Computed values

| crystal | symmetry | theory | volume [Å³/atom] |
|---|---|---|---|
| Mg5PdCu4 | P4/mmm, tetragonal | r2SCAN | 15.3 |
| TiPt3Ag2 | P2/m | PET-OMAD-S (machine-learned potential) | 15.4 |
| Rh2ZnGe | P4/mmm | PBEsol | 13.4 |
| Hg4Po3Te | Pm-3m, cubic | OFR2 | 29.0 |